DFT results

According to r²SCAN, MgCu4Te2Se3 (P1) (remark: doubtful: it includes the strain energy of another functional's geometry) has an E_form of -0.3 eV/atom.
At the RPA@r²SCAN level, Na2TlPO4 (I-42m) shows an E_form of -2.1 eV/atom.